Computed values

HSE06 hybrid DFT gives Sc2PdAuAg2 (Amm2) a density of states within about 0.4 eV of the Fermi level of 0.388 states/eV per atom and an energy of mixing from ScAuAg and ScPdAg in the I4mm structure of -2.320 meV/atom. r2SCAN meta-GGA predicts that trigonal V3ZrS5Te3 (P3m1) has a density of states within about 0.4 eV of the Fermi level of 0.603 states/eV per atom, a spin polarisation near the Fermi level of 69.75 % and a largest spin moment on one atom of 1.385 μB. DFT-LDA gives tetragonal Mg4CuAl (I422) a density of states within about 0.4 eV of the Fermi level of 0.351 states/eV per atom. HSE06 hybrid DFT gives Ti3Mo2Ge3C8 (P3m1) (on the lattice of Ti3Mo2Si3C8) a density of states within about 0.4 eV of the Fermi level of 0.212 states/eV per atom. DFT (PBEsol) predicts that orthorhombic Ti6HfNb2In3 (Cmmm) (-2.4% biaxial strain in the (001) plane) has a density of states within about 0.4 eV of the Fermi level of 1.132 states/eV per atom, an energy relative to the unstrained cell of 9.484 meV/atom and a mean in-plane stress, positive in tension of -3.489 GPa. r2SCAN meta-GGA gives cubic W2ZnO4 (Fd-3m) (-0.75% biaxial strain in the (111) plane) a density of states within about 0.4 eV of the Fermi level of 0.385 states/eV per atom, an energy relative to the unstrained cell of 0.287 meV/atom and a mean in-plane stress, positive in tension of -0.530 GPa. DFT-LDA gives monoclinic Mg2HfIn (C2/m) a density of states within about 0.4 eV of the Fermi level of 0.450 states/eV per atom. HISS predicts that orthorhombic BaCdAu2Ag (F222) has a density of states within about 0.4 eV of the Fermi level of 0.352 states/eV per atom. r2SCAN meta-GGA predicts that tetragonal Ba6InGaO10 (I-42m) (-1.5% biaxial strain in the (001) plane) has a density of states within about 0.4 eV of the Fermi level of 1.045 states/eV per atom, an energy relative to the unstrained cell of 2.588 meV/atom and a mean in-plane stress, positive in tension of -1.698 GPa. DFT (PBEsol) predicts that rhombohedral V4Si3Ge (R3) has a density of states within about 0.4 eV of the Fermi level of 0.608 states/eV per atom, a shear modulus (Hill average) of 91.12 GPa, a Young's modulus (Hill average) of 235.1 GPa, a highest zone-centre vibration of the computed cell of 461.9 cm⁻¹, an energy of mixing from VGe and VSi in the P213 structure of 7.191 meV/atom and a Poisson's ratio (Hill average) of 0.290. r2SCAN meta-GGA predicts that tetragonal Pt2Zn5Au (I4/mmm) has a density of states within about 0.4 eV of the Fermi level of 0.259 states/eV per atom, a highest zone-centre vibration of the computed cell of 192.4 cm⁻¹ and an energy of mixing from PtAu3 and PtZn3 in the P4/mmm structure of -144.6 meV/atom. HSE06 hybrid DFT gives hexagonal NbAu2 (P6/mmm) a density of states within about 0.4 eV of the Fermi level of 0.241 states/eV per atom.